Calculated properties

We ran r2SCAN on monoclinic Cu1 Nb1 O8 P2 (P2_1/m, no. 11) and found that its vibrational free energy (50 K) is 89 meV/atom, its vibrational free energy (100 K) is 87 meV/atom, its vibrational free energy (200 K) is 79 meV/atom, its vibrational free energy (298 K) is 64 meV/atom, its vibrational free energy (600 K) is -12 meV/atom and its vibrational free energy (1000 K) is -165 meV/atom.